When a Ge dangling bond back-bonded to three Ge atoms near the GeO2/Ge(001) interface (0.9 Å into the Ge from interface 1, total charge 0, reaction: Ge• + H2O → Ge-OH + H) is calculated with r2SCAN + harmonic transition-state theory (remark: one path at one site in one model; the bonds that change differ from those named; the released atom ends up bonded, not free; may include a change elsewhere in the stack; only H's modes are counted; no tunnelling; not checked against measurements), the kH/kD for the reverse reaction at 125 °C is 2.7 and the kH/kD for the reverse reaction at 400 °C is 1.9.